With detailed balance with unit sticking on optB88-vdW//rev-vdW-DF2, we obtain for the Si-terminated MoSi2(10-11) slab (hexagonal bulk structure) with MoOCl4 adsorbed (remark: the same calculation in rev-vdW-DF2 missed its lab check on binding energies) a lg(k_des/s⁻¹) at T = 200 °C of -15.7, a lg(k_des/s⁻¹) at T = 300 °C of -9.8 and a lg(k_des/s⁻¹) at T = 400 °C of -5.7.
With r2SCAN on r2SCAN+rVV10 geometries, we obtain for a Si atom (in a molecule with no bond to the surface; bonded to 3 O and C) of intact adsorbed (3-aminopropyl)triethoxysilane on amorphous SiO2 bearing 4.1 silicon-bound CH3 groups per square nanometer (adsorbed at an areal density of 0.69/nm²) (remark: one small patch, and a learned potential made the glass) a ground-state Bader charge of Si of 3.09 e, a Bader charge of Si with the core hole (hole charge included) of 2.91 e and a number of electrons gained by the adsorbate on core-hole formation from Bader analysis, which overestimates the charge transfer of 0.06.
With LDA, we obtain for Pbca HfO2 with 6.25% Sc cation-site substitution, 1.56% compensating O-site vacancies and 1.56% uncompensated O-site vacancies (unstressed, disorder represented by a single Hf30Sc2O62 quasirandom cell) (remark: not checked against measurements) a smallest of the three pseudocubic lattice parameters of 4.948 angstrom, an intermediate pseudocubic lattice constant of 4.999 angstrom and a longest pseudocubic lattice parameter of 5.169 angstrom.
With rev-vdW-DF2, we obtain for SiH2OC(CH3)(CHC(CH3)(O))_ads → acac_ads + SiH2_ads on PtSi(011) (Si termination, b < a < c) (acac: acetylacetonate) (remark: a much lower path may exist) a transition-state O–Si bond length for the bond being broken of 2.18 angstrom, a rigid-slab imaginary frequency at the first-order saddle point, given as a positive number of 192 cm-1, a net Bader charge on the adsorbate in the activated complex of -0.61 e and a ZPVE correction to the forward barrier height of -0.08 eV.
Calculations on Y on Si's site in 3C-SiC in F-43m with r2SCAN with HSE06 band edges (remark: this method missed its lab check on levels) yield a no-phonon line energy for hole trapping by the defect in charge state -1 of 1.14 eV, a relaxation energy for hole capture in charge state -1 of 0.37 eV, an average phonon energy ⟨ħω⟩ for hole trapping at a defect of charge -1 of 39 meV, a lower-bound estimate of the Huang–Rhys parameter S for hole trapping in charge state -1 of 9.4, a classical activation energy for non-radiative capture of a hole by the defect with charge -1 of 0.40 eV and an emission FWHM at 300 K for hole capture in charge state -1 of 0.35 eV.
Calculations on the jump of one matrix platinum atom into an adjacent vacant platinum site in Pt2Al3 in P-3m1 (hop length 2.98 Å, hop vector (0.33, 0.67, -0.33) in units of the lattice vectors a, b, c) with RPBE (remark: not checked against measurements) yield a forward hop barrier of 2.79 eV.
With CCSD(T)//ωB97X-D3(BJ), we obtain for the electron-induced cleavage of a free AgCl(N2) molecule into neutral AgCl, the N2⁺ fragment ion and 2 outgoing electrons (remark: not checked against measurements) an E_th (thermochemical, 0 K) of 16.10 eV.
Calculations on a Ga atom (bonded to 5 O at 1.89 to 2.02 Å) in amorphous Ga2O3 (defect-free, quenched sample 1) with LAK on r2SCAN geometries (remark: such values missed their lab check; a learned potential made the glass) yield a ⁷¹Ga quadrupole coupling C_Q (eQV_zz/h) of 18.4 MHz.
Calculations on the oxygen–chlorine complex (O_i–Cl_O) in baddeleyite (zirconium dioxide) (+1 charge state, on the oxygen site with 3 zirconium neighbors between 2.05 and 2.16 Å) with r2SCAN (remark: such values missed their lab check) yield an O 1s binding energy shift relative to defect-free bulk in the initial-state approximation (single atom 1.4 Å from the defect centre) of 2.07 eV, an O 1s binding energy shift relative to defect-free bulk in the initial-state approximation (single atom 2.3 Å from the defect centre) of 0.17 eV, an O 1s binding energy shift relative to defect-free bulk in the initial-state approximation (single atom 2.6 Å from the defect centre) of 2.69 eV, an O 1s binding energy shift relative to defect-free bulk in the initial-state approximation (single atom 2.7 Å from the defect centre) of 0.35 eV, an O 1s binding energy shift relative to defect-free bulk in the initial-state approximation (single atom 2.9 Å from the defect centre) of 0.24 eV and an O 1s binding energy shift relative to defect-free bulk in the initial-state approximation (single atom 3.2 Å from the defect centre) of 0.30 eV.
With optB88-vdW//r2SCAN+rVV10, we obtain for the reaction O-H* + Hf(NMe2)4 → O-Hf(NMe2)3* + HNMe2 (Hf(NMe2)4 = tetrakis(dimethylamido)hafnium) at a full inhibitor layer of 3-hexyne (bound by hexyne + H* → C6H11*; 2.7 per nm²), less one molecule per cell, on a-TiO2 slab with 4.1 surface OH per nm² (1.46 nm² supercell) (remark: not checked against measurements; one patch of a glass that a learned potential made; the separated products may be too high) a reaction energy between isolated reactants and isolated products of -1.90 eV.
Calculations on the metal with the most spin at an O vacancy (charge +1) in amorphous Ga-Zn oxide (Ga:Zn = 5:1) with r2SCAN (remark: not checked against measurements; a learned potential made the glass; this method's Ga and In couplings were 30 to 70% too small in two measured radicals; the isotropic part lacks core polarization; such forms are almost never the stable ones; some sites may ionize in a larger cell; some sites aren't minima in HSE06) yield an isotropic ⁶⁹Ga hyperfine coupling (mean over 29 sites where that is Ga) of 2334 MHz, an isotropic ⁶⁹Ga hyperfine coupling (lowest of 29 sites where that is Ga) of 672 MHz, an isotropic ⁶⁹Ga hyperfine coupling (highest of 29 sites where that is Ga) of 4263 MHz, a scatter (1σ) of the isotropic ⁶⁹Ga hyperfine coupling (over 29 sites where that is Ga) of 984 MHz, an isotropic ⁶⁹Ga hyperfine coupling (mean over the 22 sites where it's bonded to 3 O) of 2460 MHz and an isotropic ⁶⁹Ga hyperfine coupling (mean over the 7 sites where it's bonded to 4 O) of 1937 MHz.
Calculations on a surface Rh atom (bonded to 9 Rh, and to Cl of the adsorbate; 0.1 Å above the adsorbate-free surface's top heavy atom) beside intact adsorbed ZrCl4 on clean Rh(111) (adsorbed at an areal density of 1.01/nm²) with PBEsol ΔSCF on r2SCAN+rVV10 geometries (remark: its lab check passed, but had no case like this) yield a Rh 3d5/2 core-level binding energy (CLBE, Fermi-level reference, aligned to one measured peak) of 306.93 eV and a Rh 3d5/2 binding energy shift relative to the substrate peak of -0.29 eV.
With transition-state theory on rev-vdW-DF2//r2SCAN+rVV10, we obtain for bis(cyclopentadienyl)cobalt adsorbed on a full inhibitor layer of acetylacetone (enol) (bound by Hacac → C5H7O2* + ½ H2; 2.7 per nm²), less one molecule per cell, on clean Co(0001) (1.47 nm² supercell) (remark: not checked against measurements; with estimated vibrations) a molecular desorption activation energy from the local Arrhenius slope at 250 °C of 1.18 eV, a base-10 logarithm of the rate constant for desorption of the intact molecule in s⁻¹ at 150 °C of 4.3, a base-10 logarithm of the rate constant for desorption of the intact molecule in s⁻¹ at 250 °C of 7.0 and a base-10 logarithm of the rate constant for desorption of the intact molecule in s⁻¹ at 350 °C of 8.8.
With r2SCAN ΔSCF on HSE06 geometries, we obtain for an O atom (bonded to 2 Si at 1.59 to 1.67 Å with an angle of 139°; 3.5 Å from the defect's centre; 0.8 Å into the amorphous SiO2 from the Si/SiO2 interface at the channel's lower face) at a Si dangling bond (backed by three Si) (charge -1; 0.4 Å into the Si from the Si/SiO2 interface at the channel's lower face) in a stack of HfO2 on SiO2/Si(001) (remark: atoms' shifts narrowly missed their lab check; one small model of the interface) an O 1s BE shift vs. the same atom without the defect of -0.47 eV.
With PBEsol on r2SCAN+rVV10 geometries, we obtain for an interstitial Li at the 180° domain wall on (010) in polar orthorhombic (Pca21) Hf0.5Zr0.5O2 (wall: locally Pbca with tetragonal pattern reversed and polar layers in register, cation order: alternating planes along c, charge: +1, defect position: (0, 0, 0.5) in nonpolar parent cell, wall area per defect: 53 Å², wall motion: O crosses cation plane) (remark: not checked against measurements) a domain-wall motion barrier without the defect, for the same wall area of 0.729 eV.
Calculations on the protolytic ligand substitution of TaF5(g) with (CH3)3CNH2(g) that produces Ta((CH3)3CNH)F4(g) and releases HF(g) with PW6B95-D3(BJ)//ωB97X-D3(BJ) (remark: the same calculation in ωB97M-V missed its lab check on transition metals' reaction enthalpies) yield a ΔH of reaction at 298 K of 47.3 kJ/mol.
With a mean-field microkinetic model on rev-vdW-DF2 (worse than guessing on published processes), we obtain for IrSi growth on the Si-terminated IrSi(011) surface (indexed with b < a < c) by thermal ALD with sequential pulses of Ir(Me-amd)(CO)2 and then SiH3Cl (doses: 10 Pa for 2 s then 100 Pa for 10 s, with 5 s purges, Me-amd: N,N'-dimethylacetamidinate) (remark: this model missed its lab check; growth from the precursor alone may be false; the precursor already loosens a ligand as it lands; the model has no sink for the precursor's carbon, so any that stays limits growth; some by-products' volatility is assumed; no growth of IrSi, with solid SiC favoured; that may be false, as this functional puts deposition too far uphill) a net Ir growth per cycle at 200 °C of 0.082 atoms/nm² and a net Si growth per cycle at 200 °C of 0.14 atoms/nm².
Calculations on Hf(NEtMe)4 adsorbed on β-Si3N4(0001) with 6.0 F and 6.0 NH per nm² (molecular adsorption, coverage 0.67 nm⁻²) with rev-vdW-DF2//r2SCAN+rVV10 (remark: not checked against measurements) yield an adsorbate binding energy E_b (more negative = stronger binding) of -0.63 eV.
With HSE06, we obtain for the tungsten interstitial in ordered Hf0.5Zr0.5O2 in P-1 (atomically ordered alloy) (remark: a lower state may be missing; spin-orbit coupling matters here, and is left out; less sure for a partly filled d or f shell; the host's gap may be too narrow; this method missed its lab check) a transition level ε(5+/4+) measured from the VBM of 1.88 eV, a transition level ε(5+/4+) measured down from the CBM of 3.57 eV, a transition level ε(4+/3+) measured from the VBM of 2.41 eV, a transition level ε(4+/3+) measured down from the CBM of 3.04 eV, a transition level ε(3+/2+) measured from the VBM of 3.17 eV and a transition level ε(3+/2+) measured down from the CBM of 2.28 eV.
With LAK on r2SCAN geometries, we obtain for an O atom (bonded to 2 In and 1 Ga; 3.09 Å from the defect) at an O vacancy (charge +2; the missing O was bonded to 2 In and 2 Ga; nearest metals In at 2.2 Å, In at 2.5 Å, Ga at 2.5 Å, Ga at 2.6 Å and In at 3.0 Å) in non-crystalline In–Ga–Zn oxide with [In]:[Ga]:[Zn] = 2:1:1 (remark: such values missed their lab check; a learned potential made the glass; includes a lasting rearrangement of the glass) a nuclear quadrupole coupling constant C_Q of ¹⁷O of 5.32 MHz.
With r2SCAN+rVV10, we obtain for NH3 adsorption on Si(100)-2×1 with a single H on each atom of every dimer (molecular adsorption, coverage 0.85 nm⁻²) a net charge of the adsorbed species by Bader partitioning of 0.00 e and a vacuum energy level shift on adsorption of -0.29 eV.
Calculations on Ni(CH2CHCH2)_ads → Ni(CH2CHCH)_ads + H_ads on silicon-terminated NiSi2(111) with optB88-vdW//rev-vdW-DF2 (remark: this method puts whole depositions too far uphill) yield a surface reaction energy ΔE, each adsorbate in its own cell of 0.86 eV.
With r2SCAN, we obtain for 3.0×10²¹ cm⁻³ Al-doped SiC (polytype 4H, P63mc, Si-site dopant fraction 6.25%) (ordered neutral h-site dopants, 4 C neighbors, undoped-host lattice (r2SCAN), site sym. 3m, w/o SOC) (remark: not checked against measurements; another form is close in energy, and other methods may prefer it) a hole Fermi energy E_v − E_F of the undoped host at equal hole density in the rigid-band approximation of 0.334 eV and a Fermi-level density of states N(E_F) for the same number of holes in rigid host bands of 1.4e+22 per eV per cm³.
Calculations on the Cu(OAc)⁺ + OAc⁻ channel in the electron-impact ion-pair dissociation of gas-phase Cu(OAc)2 with PBE0-D3(BJ)//ωB97X-D3(BJ) (remark: not checked against measurements) yield an E_th (thermochemical, 0 K) of 8.88 eV.
With B2GP-PLYP-D3(BJ)//ωB97X-D3(BJ), we obtain for the gas-phase dissociative ionization e⁻ + WMe → W + CH3⁺ + 2 e⁻ (remark: not checked against measurements; a ground state's spin is unsure) an E_th (thermochemical, 0 K) of 12.52 eV.
With r2SCAN, we obtain for an O atom (bonded to 2 Ga and 1 Zn; 3.72 Å from the defect) at interstitial H (charge -1; as H on metal; nearest metals Zn at 1.6 Å, Zn at 1.8 Å, In at 2.7 Å, Zn at 3.2 Å and Zn at 3.6 Å) in amorphous InGaZnO4 (cooled at 270 K/ps) (remark: not checked against measurements; a learned potential made the glass; the structure isn't a minimum in HSE06; usually not the lowest form at this charge; without the cell's charged background, about 0.2 eV higher per unit of positive charge; with the core hole its sign may differ) an initial-state O 1s core-level binding energy shift relative to the O average in the defect-free film of -0.06 eV and an O 1s BE shift (initial state only, same atom, defective minus pristine) of 0.01 eV.
Calculations on Fd-3m Si with [Al_Si] = 1.5×10²¹ cm⁻³ (3.12% of lattice sites) (periodic dopants in charge state q = 0, undoped lattice parameters from r2SCAN, w/o SOC) with r2SCAN (remark: not checked against measurements) yield a host-core-aligned shift of the valence band maximum (VBM) with doping of 0.200 eV, a valence-band-edge spectral weight after doping of 92 %, an Al contribution to the valence band maximum of 5.0 %, a dopant-induced CB edge shift (host-core reference) of 0.102 eV, a Bloch spectral weight of the CB edge of 98 % and an Al contribution to the conduction band minimum of 2.1 %.
Calculations on wurtzite GaN with Sc on 16.7% of the cation sites ((0001) film at +3% biaxial strain, one quasi-random Ga40Sc8N48 cell) with r2SCAN (remark: not checked against measurements) yield a lattice parameter a of 3.339 angstrom and a lattice constant c of 5.092 angstrom.
Calculations on Ti(CH3CH(CH3)O)4(NH3) adsorbed on N/Ti-terminated TiN(100) with r2SCAN+rVV10//rev-vdW-DF2 (remark: the same calculation in rev-vdW-DF2 missed its lab check) yield a formation energy (reference states: Ti(s), CH4(g), H2O(g), NH3(g), H2(g)) of -0.16 eV.
Calculations on the ligand transfer F* + SiHCl(CH3)2 → H* + SiFCl(CH3)2, which hands H to a top Hf atom (originally bonded to 5 F and 1 O) on a-HfO2 with an areal fluorine density of 6.7×10¹⁴ cm⁻² (1.19 nm² surface cell) with transition-state theory on ωB97M-V//r2SCAN+rVV10 (remark: r2SCAN+rVV10 missed its lab check on barriers; a higher saddle may lie on the way; one patch of a glass that a learned potential made; the barrier may be largely the molecule's release from another site; the products lie above the transition state; the surface is metastable, as it has a lower form) yield a base-10 logarithm of the forward rate per unoccupied site in s⁻¹, from the gas at 1 Torr, 250 °C of -5.0, a base-10 logarithm of the forward rate per unoccupied site in s⁻¹, from the gas at 1 Torr, 350 °C of -4.2, a log10 of the rate constant (s⁻¹) from the adsorbed state at 150 °C of -6.3, a log10 of the rate constant (s⁻¹) from the adsorbed state at 250 °C of -2.9 and a log10 of the rate constant (s⁻¹) from the adsorbed state at 350 °C of -0.5.
With RPBE, we obtain for a Si dangling bond (backed by three Si, a model of the Pb1 centre) near the interface of SiO2/Si(001) (model 2) (1.1 Å into the Si from interface 2, total charge 0, reaction: Si-H → H in one of that atom's back bonds) (remark: one path at one site in one model; the bonds that change differ from those named; an end point may not be fully relaxed; more than one step, with one saddle converged; the same calculation in HSE06 missed its lab check) an E_a (forward) of 1.80 eV.
Calculations on a rearranged form of amorphous Al2O3 with OH, after adsorbing 3.6 HF per nm² (1.11 nm² cell) with r2SCAN+rVV10 (remark: a rebuilt layer, which a real surface needn't reach; from a provisional projection; one patch of a glass that a learned potential made) yield an average ICOHP of the H-O bonds for added H coordinated to 1 O of -9.20 eV and a mean ICOBI per H–O bond, added H with 1 O neighbors of 0.74.